Simulation summary

Within PET-MAD-S 1.6 (machine-learned potential), Ga2InP2Sb (P3m1) is found to have a minimum optical phonon frequency ω_min at the Γ point (imaginary modes negative) of 39.99 cm-1.
Within DFT-PBEsol, TeSe5 (P1) (-2% uniaxial strain along [001]) is found to have a minimum optical phonon frequency ω_min at the Γ point (imaginary modes negative) of 57.44 cm-1.
GeSi7 (Pm) (under uniaxial strain of +1.2% in the [001] direction) was studied in Tersoff (force field), where its minimum optical phonon frequency ω_min at the Γ point (imaginary modes negative) equals 136.7 cm-1.
Within PET-MAD-S 1.6 (machine-learned potential), SnGeO4 (Cmmm) (under uniaxial strain of +3% in the [100] direction) is found to have a minimum optical phonon frequency ω_min at the Γ point (imaginary modes negative) of 139.3 cm-1.
VTaN2 (P3m1) was studied in PET-MAD-S 1.6 (machine-learned potential), where its minimum optical phonon frequency ω_min at the Γ point (imaginary modes negative) equals 114.7 cm-1.
AgCa2O6I (Fm-3m) was studied in MACE-MPA-0 (machine-learned potential), where its minimum optical phonon frequency ω_min at the Γ point (imaginary modes negative) equals -230.4 cm-1.
Within PET-OMat-S (machine-learned potential), Ni2Sc2N3Br3 (P-6m2) is found to have a minimum optical phonon frequency ω_min at the Γ point (imaginary modes negative) of -193.3 cm-1.
Within SevenNet-0 (machine-learned potential), an atomically thin sheet of HfSSe is found to have a minimum optical phonon frequency ω_min at the Γ point (imaginary modes negative) of 103.9 cm-1.
HfZn2SiO6 (R3) was studied in SevenNet-l3i5 (machine-learned potential), where its minimum optical phonon frequency ω_min at the Γ point (imaginary modes negative) equals 104.0 cm-1.
Within PBE+D4, GaInN2 (P-4m2) ((001)-plane biaxial strain: +1%, cell clamped out of plane) is found to have a minimum optical phonon frequency ω_min at the Γ point (imaginary modes negative) of 144.9 cm-1.
Within DFT-PBEsol, vacancy-ordered double perovskite Cs2TeCl6 (Fm-3m) (at 2 GPa) is found to have a minimum optical phonon frequency ω_min at the Γ point (imaginary modes negative) of 55.37 cm-1 and a ⟨ε∞⟩ of 3.863.
Nb3Ta (Fm-3m) was studied in PET-OMat-S (machine-learned potential), where its minimum optical phonon frequency ω_min at the Γ point (imaginary modes negative) equals 128.7 cm-1.